First-principles data

Task: estimate the PBE0@PBE result for IrSbS(110) surface [Pmn21] (12.1 Å film).
Answer: electron affinity 4.3 eV

Task: estimate the PBE result for MgZn4Te5(11-20) surface [R3m] (4.4 Å film).
Answer: electron affinity 3.1 eV